Computed values

[PBEsol] CaSc2Ru (P4/mmm): compression modulus = 58 GPa
[r2SCAN+D3(BJ)] triclinic S1 Se3 Sn3 Te2 (P1, No. 1) (remark: doubtful: it relaxed to a cell whose proportions differ from the given one's by over 8%): compression modulus = 30 GPa
[HSE06] tetragonal Au1 Ti1 Zr2 (P4/mmm, No. 123): compression modulus = 122 GPa
[MACE-MPA-0 (machine-learned potential)] Ti2TaAl3 (P2/m): compression modulus = 145 GPa